Formula  System  Functional  Remark  ⁷¹Ga NMR quadrupolar coupling parameter C_Q [MHz]  EFG tensor asymmetry
low-density a-InGaZnO4 model with ρ = 5.53 g·cm⁻³  Ga atom (bonded to 4 O; 3.66 Å from the defect) (the higher in coupling of 2 such) at an O vacancy holding one H (charge +1; as H on metal; the missing O was bonded to 3 Ga and 1 Zn; nearest metals Ga at 2.1 Å, Zn at 2.2 Å, Ga at 2.4 Å, Ga at 2.5 Å and Ga at 3.1 Å)  DFT (r2SCAN)  such values missed their lab check; a learned potential made the glass; the structure isn't a minimum in HSE06  -16.8  0.65